First-principles data

Compound & Space group & System & Method & Remark & Result \\
\hline
orthorhombic CaPtSi & Pnma & - & r2SCAN & - & ΔHf -1.0 eV atom⁻¹ \\
rhombohedral RhPtCu₂ & R3m & (11-20) facet, 8.0 Å thick & r2SCAN & doubtful & DOS near EF (about ±0.2 eV) 1.185 states/eV per atom \\
monoclinic Hf₅S₈Se₂ & C2/m & free-standing 2D crystal, 1-layer & rVV10 & - & electron affinity 5.2 eV \\
monoclinic Zr₂Ti₂C₃ & C2/m & (010) facet, 8.1 Å thick & vdW-DF3-opt1 & - & calculated VBM–CBM gap 0.0 eV \\
tetragonal BaVO₂H & P4/mmm & neutral missing barium atom, 30 atoms per supercell & r2SCAN & - & DOS near EF (about ±0.4 eV) 0.308 states/eV per atom; electron spin polarization in an energy window around EF 99.88 %; total spin moment per cell 10 Bohr magnetons; maximum spin magnetic moment on a single atom 1.425 Bohr magnetons \\
Sc2ZrAl6 & P6/mmm & Ti substituting for Zr, 1 in 6 & optPBE-vdW & - & substitutional energy 0.5 eV \\
hexagonal Rh₆In₃B₂Sn₂ & P-62m & neutral tin antisite on the indium site, 26 atoms per supercell & PBEsol & - & DOS near EF (about ±0.4 eV) 0.323 states/eV per atom \\
Fe2CoNi4 & R3m & (11-20) surface, 6.2 Å film & PBEsol & - & specific surface energy 2.7 J/m2 \\
orthorhombic SbAs₃Se₆ & Pmc2₁ & - & r2SCAN+D3(BJ) & - & ΔHf -0.1 eV atom⁻¹ \\
rhombohedral HfNb₂Cr₂N₅ & R3m & substitutional molybdenum impurity at the chromium site (site 1 of 2), 1-in-8 replacement & r2SCAN & doubtful: the cells may differ in a second way, such as a distortion that only some of them made, so their differences needn't come from the stated change & substitutional energy 0.2 eV \\
monoclinic Fe₃Pt₄PdNi₄ & Pm & - & MS1 & - & DOS near EF (about ±0.4 eV) 0.642 states/eV per atom; electron spin polarization in an energy window around EF -49.12 %; maximum spin magnetic moment on a single atom 3.318 Bohr magnetons \\
Pt4CuSn & C2/m & (100) surface, 8.8 Å film & HSE06 & doubtful: it includes the strain energy of another functional's geometry & specific surface energy 1.4 J/m2 \\
Sr2HfPbO6 & P21/c & - & PBEsol & - & ΔHf -2.6 eV atom⁻¹ \\
Nb₂TiSe₆ & - & free-standing 2D crystal & HSE06 & - & DOS near EF (about ±0.4 eV) 0.442 states/eV per atom \\
Bi3InS6 & Cmc21 & neutral Bi-on-In antisite, 40-atom cell, from the pure elements & HSE06 & doubtful: it includes the strain energy of another functional's geometry & formation enthalpy 1.4 eV \\
rhombohedral CoPd₂Ni & R3m & (11-20) facet, 6.6 Å thick & r2SCAN & - & DOS near EF (about ±0.2 eV) 0.747 states/eV per atom; electron spin polarization in an energy window around EF -56.97 %; maximum spin magnetic moment on a single atom 2.234 Bohr magnetons \\